## RbKAuP (P2_1/m)
HSE06 results
average distance from Rb to its 15 nearest neighbors: 3.757 Å

## ZrW2Mo2C5 (P3m1)
r2SCAN results
ρ(300 K): 32 uOhm cm

## MgZn3O4 (P-4m2)
BLYP results
ΔH_f: -1.9 eV per atom

## VRh2Ni (P4/mmm)
r2SCAN+rVV10 results
atomic volume: 13 A^3/atom